| Compound | Case | Functional | Remark | net charge on the attacked Ge by Bader partitioning [e] | Bader charge q(Se) of the leaving atom [e] | Bader charge of the bromine from the molecule [e] | Atoms-in-molecules (AIM) net charge of the transferred hydrogen [e] |
|---|---|---|---|---|---|---|---|
| amorphous GeSe2 | reaction Ge-Se + HBr → Ge-Br + H-Se of one molecule with one Ge-Se bond, at one 2.5 Å bond picked for a low transition state, with the attacked Ge bonded to 3 Se, and the leaving Se to 2 Ge at an angle of 93° to the bond, at the transition state | r2SCAN+rVV10 | a learned potential made the glass | 0.74 | -0.47 | -0.45 | 0.20 |